Simulation summary

Within hybrid DFT (HSE06), V4CdO10 in Amm2, #38 (+1.5% uniaxial strain along [001]) (remark: doubtful) is found to have a theoretical band gap Eg of 1.64 eV. Ag12In3Bi in Im-3m, #229 (-3.6% uniaxial strain along [001], other dimensions held) was studied in BLYP (remark: doubtful: the k-mesh, or the interpolation on it, may be too coarse), where its density of states N(E) averaged over approximately EF ± 0.4 eV equals 0.297 states/eV per atom.